Calculations on Al4P3Sb (Pmm2, #25) with HSE06 yield a heat of formation of -0.58 eV atom⁻¹.